Computed values

| Crystal | Space group | System | Theory | Remark | Lowest q = 0 optical phonon frequency ν_opt (minus sign if imaginary) [cm^-1] |
|---|---|---|---|---|---|
| TaMo2Ni | R-3m, #166 | - | GGA-PBEsol | - | -34.48 |
| Hf2MoGa2 | P4/mbm, #127 | - | PET-OMAD-S (machine-learned potential) | - | 39.38 |
| Si4SO7 | R3 | - | MACE-MPA-0 (machine-learned potential) | - | -108.1 |
| InAlPSb | Pmc21 | - | GGA-PBEsol | - | 33.28 |
| Mg2ScAu2Ga2 | R-3m, #166 | - | PET-OMat-S (machine-learned potential) | - | 62.18 |
| MgNiZn10 | Imm2, #44 | - | PET-OMat-S (machine-learned potential) | - | 64.85 |
| CrFe2Al | P4/mmm, #123 | - | r²SCAN | - | 225.3 |
| Sc2InP | R-3m, #166 | - | MACE-MPA-0 (machine-learned potential) | - | 92.82 |
| SnF4 | C2/c, #15 | - | r²SCAN+D3(BJ) | - | 122.6 |
| CuNiAl | P3m1, #156 | - | EAM (force field) | - | 52.16 |
| Hf2RuGe2 | P4/mbm | - | GGA-PBEsol | - | -52.76 |
| Ga2Sc3N5 | C2/m, #12 | - | SevenNet-l3i5 (machine-learned potential) | - | 89.58 |
| TaRhCo4 | F-43m | - | r²SCAN | doubtful | 110.0 |
| TiS2 | - | sheet | LDA | - | 184.9 |
| ScIn3C3 | P63/mmc, #194 | - | GGA-PBEsol | - | 50.78 |
| Lu6Al2O | Fm-3m, #225 | - | MACE-MPA-0 (machine-learned potential) | - | 27.20 |
| C6H13ClN2 | Cmc21, #36 | pressurized to 1 GPa | MACE-MPA-0+D3(BJ) (machine-learned potential) | - | -138.3 |
| Rb3Ag3As2 | R-3m, #166 | - | GGA-PBEsol | - | 48.25 |
| AlNb4Mo5 | P4/mmm, #123 | - | PET-OMat-S (machine-learned potential) | - | 44.95 |
| Zr2WAl | P4/mmm, #123 | - | optPBE-vdW | - | 128.0 |
| Fe5Co4Mn | P4/mmm, #123 | - | MACE-MPA-0 (machine-learned potential) | - | 90.85 |
| Pb2SnZnS4 | Pm | - | PET-OMAD-S (machine-learned potential) | - | 18.29 |
| Cr7Ge | I4/mmm, #139 | - | PET-OMat-S (machine-learned potential) | - | 161.5 |
| BaBiPO6 | P312, #149 | - | SevenNet-0 (machine-learned potential) | - | 85.89 |